Crystal  Space group  Case  Functional  Result
MgInGaO4  Imma  Zn substituting for In, 1 in 4  r2SCAN  lattice parameter a 6.017 angstrom; unit-cell edge length b 6.090 angstrom; lattice parameter c 8.478 angstrom; average distance from the impurity site to the 6 nearest atoms 2.077 angstrom; lattice volume change on a per-atom basis -2.039 %
Cu3In  P63/mmc  -  r2SCAN  lattice parameter a 5.449 angstrom; lattice parameter c 4.317 angstrom; calculated density 9.139 g cm⁻³; avg. NN distance rNN 2.598 angstrom; shortest interatomic distance d_min 2.556 angstrom
KCrS2  R3m  Mg substituting for Cr, 1 in 7  r2SCAN  lattice parameter a 3.640 angstrom; lattice parameter c 21.64 angstrom; average distance from the impurity site to the 6 nearest atoms 2.590 angstrom; lattice volume change on a per-atom basis 1.034 %
ordered Mo0.5W0.5O3  P4mm  -  r2SCAN  lattice parameter a 5.296 angstrom; lattice parameter c 4.013 angstrom
W3S2  I4/mmm  -  r2SCAN+rVV10  lattice parameter a 2.918 angstrom; lattice parameter c 19.46 angstrom; calculated density 12.34 g cm⁻³; avg. NN distance rNN 2.537 angstrom; average nearest-neighbor distance around S (CN = 4) 2.446 angstrom
Ca2Cu3  -  (10-10) slab, about 11 Å thick  PBEsol  lattice parameter a 4.092 angstrom; unit-cell edge length b 7.943 angstrom; avg. NN distance rNN 2.557 angstrom; vertical height h between the lowest and highest atoms 9.236 angstrom
WMo2O6  P42/mnm  -  r2SCAN  lattice parameter a 4.931 angstrom; lattice parameter c 8.114 angstrom; calculated density 7.943 g cm⁻³; avg. NN distance rNN 1.961 angstrom; shortest interatomic distance d_min 1.927 angstrom
PdNi7  Fm-3m  -  PBEsol  lattice parameter a 7.057 angstrom
SrSi2  P4332  Ge substituting for Si, 1 in 16  r2SCAN  lattice parameter a 6.557 angstrom; average distance from the impurity site to the 3 nearest atoms 2.461 angstrom; lattice volume change on a per-atom basis 0.586 %
strontium hexafluorogermanate  Fm-3m  -  HSE06  lattice parameter a 8.426 angstrom; calculated density 3.045 g cm⁻³; avg. NN distance rNN 1.875 angstrom; shortest interatomic distance d_min 1.798 angstrom
Ru3CoRh2Al6  Cmmm  substitutional Ni impurity at the Co site (Ni_Co), 1 in 4  r2SCAN  lattice parameter a 4.189 angstrom; unit-cell edge length b 12.56 angstrom; lattice parameter c 5.915 angstrom; average distance from the impurity site to the 8 nearest atoms 2.586 angstrom; lattice volume change on a per-atom basis 0.159 %
aluminium nitride  P42/mnm  substitutional Ga impurity at the Al site (Ga_Al), 1 in 32  HSE06  lattice parameter a 5.287 angstrom; lattice parameter c 3.100 angstrom; average distance from the impurity site to the 4 nearest atoms 1.940 angstrom; lattice volume change on a per-atom basis 0.312 %